{"formula": "Zr₈RuRh₃Cu₄Sn₈", "sg": "P4̄, #81", "xc": "r2SCAN", "shear modulus [GPa]": 58, "tensile modulus [GPa]": 151}
{"formula": "PtRh₂S₄", "sg": "C2/m, #12", "xc": "r²SCAN+rVV10", "net spin moment [μB per atom]": 0.00}
{"formula": "(001) Os₂Ga₅Si surface", "sg": "Fmmm, #69", "xc": "r2SCAN", "E_surf [J m-2]": 0.68}
{"formula": "(210) Rh₄CuIn₅ surface", "sg": "P4/m, #83", "xc": "r²SCAN+rVV10", "E_vac − EF [eV]": 4.46}
{"formula": "BaMg₄Ga", "sg": "Pmma, #51", "xc": "r2SCAN", "net spin moment [μB per atom]": 0.00}
{"formula": "(100) Lu₂HfSnS₆ surface", "sg": "Fdd2, #43", "xc": "r²SCAN+rVV10", "E_surf [J m-2]": 0.60}
{"formula": "(105) LuCo₂B₂ surface", "sg": "I4/mmm, #139", "case": "without spin polarization", "xc": "r2SCAN", "E_vac − EF [eV]": 3.43}
{"formula": "Sr₂GeNbO₆", "sg": "Fm3̄m, #225", "xc": "r2SCAN", "formation energy from the elements [eV/atom]": -2.73}
{"formula": "CsSr3Nb4O13", "sg": "P4/mmm", "xc": "r2SCAN", "bulk modulus K [GPa]": 103}
{"formula": "Mg₂₀Sb₁₃", "sg": "R3̄m, #166", "xc": "r²SCAN+rVV10", "formation energy from the elements [eV/atom]": -0.37}
{"formula": "Nb₂AsSe₂", "sg": "P6₃/mmc, #194", "xc": "r2SCAN", "bulk modulus K [GPa]": 49}
{"formula": "Cs8Fe8SnSi15O48", "sg": "P1", "xc": "r²SCAN+U", "density [g/cm³]": 3.48, "energy above the lowest-energy combination of other phases [meV atom⁻¹]": 23}
{"formula": "(011̄3) Ti₃Au₄N₂ surface", "sg": "P3̄m1, #164", "xc": "PBEsol", "E_vac − EF [eV]": 4.30}
{"formula": "Bi₃Mn₃O₁₁", "sg": "Pn3̄, #201", "xc": "r2SCAN", "net spin moment [μB per atom]": 0.47}
{"formula": "Pt₂In₂Al", "sg": "P3̄m1, #164", "xc": "r2SCAN", "formation energy from the elements [eV/atom]": -0.73}
{"formula": "Nb₂S₃", "sg": "P3̄1m, #162", "xc": "r2SCAN", "average volume per atom [A^3/atom]": 18.2}
{"formula": "CaBi₂O₆", "sg": "P3̄1m, #162", "xc": "the study of doping limits (r²SCAN, against HSE06's band edges)", "p-type Fermi-level pinning energy above the valence-band maximum [eV]": 2.11, "n-type Fermi-level limit below EC [eV]": -0.94}
{"formula": "SiSe₂", "sg": "P4₂/nmc, #137", "xc": "r2SCAN", "formation energy from the elements [eV/atom]": -0.45, "lab value": "SiSe2 (phase not stated): formation enthalpy -177.6 kJ/mol (single crystal, 298.15 K, fluorine combustion calorimetry)"}
{"formula": "BaTa₁₀Ru₈", "sg": "P4/mmm, #123", "xc": "r2SCAN", "average volume per atom [A^3/atom]": 18.7}
{"formula": "ZnTa₂O₆", "sg": "R3, #146", "xc": "r2SCAN", "density [g/cm³]": 7.96, "atomisation energy per atom [eV/atom]": 6.54}
{"formula": "(101̄1) W₂Be₁₇ surface", "sg": "R3̄m, #166", "xc": "r²SCAN+rVV10", "E_surf [J m-2]": 2.72}
{"formula": "MgSe", "sg": "P6₃/mmc, #194", "xc": "HSE06+D3", "calculated energy gap [eV]": 3.00, "lab value": "MgSe (zinc blende, F-43m): band gap 4.05 eV (300 K)"}
{"formula": "KCuIr₂O₆", "sg": "P3̄1m, #162", "xc": "r2SCAN", "density [g/cm³]": 6.37, "energy above the lowest-energy combination of other phases [meV atom⁻¹]": 94, "atomisation energy per atom [eV/atom]": 4.56, "Fermi-level density of states [per eV per atom]": 0.36}
{"formula": "Rb₂PdH₄", "sg": "P4₂/mnm, #136", "xc": "r2SCAN", "self-trapping energy for holes [eV]": 0.72, "depth of the hole polaron level [eV]": 2.20}